First-principles data

Task: estimate the r2SCAN with HSE06 band edges result for a H interstitial in orthorhombic LiVO5Te (space group P2_12_12_1, orthorhombic).
Answer: no-phonon line energy for hole trapping by the defect in charge state 0 2.02 eV, reorganization energy for hole capture by the q = 0 defect 0.64 eV, luminescence peak if a centre of charge 0 captures a hole radiatively 1.39 eV and 300 K emission peak width (FWHM) for capture of a VBM hole by the 0 charge state 0.65 eV

Task: estimate the r2SCAN meta-GGA result for a disordered solid solution of Mo0.762Nb0.238Si2 (space group P6_222, hexagonal).
Answer: formation enthalpy -0.46 eV atom⁻¹

Q: What does r2SCAN meta-GGA give for a (10-11) slab of nine-layer rhombohedral barium ruthenate (outermost layer Ba, subsurface O and, on the other side, outermost layer BaO, subsurface Ba)?
A: The mean surface energy γ is 0.82 J/m², the offset of occupied surface levels above the VB edge is 0.12 eV and the average of the principal surface stresses (mean of both faces, tension positive) is 0.4 N/m.

Task: estimate the HSE06 hybrid DFT result for Ca_i diffusion in rhombohedral lithium tantalate (q=+2) (remark: In r2SCAN the search met a form with two or more host atoms on other elements' sites, 3.2 eV under the path's top).
Answer: E_mig for 3D diffusion 4.60 eV

Task: estimate the r2SCAN meta-GGA result for a (101) slab of tetragonal EuLi2GeS4 (space group I-42m, tetragonal) (outermost layer half a plane of Eu, subsurface S).
Answer: outward displacement of the outermost Eu atoms relative to the slab centre -0.50 Å

Task: estimate the r2SCAN meta-GGA result for a (110) slab of monoclinic RuBa2F8 (space group C2/m, monoclinic) (outermost layer F, subsurface Ba).
Answer: surface formation energy 0.46 J/m²

Q: What does r2SCAN with HSE06 band edges give for Cl on S's site in FeAsS (space group P21/c)?
A: The N_unpaired (q = +1) is 0.00 and the N_unpaired (q = 0) is 1.

Task: estimate the r2SCAN+rVV10 result for orthorhombic HfSiTe4 (space group Cmc2_1, orthorhombic).
Answer: calculated smallest direct gap including spin–orbit coupling (SOC) 0.49 eV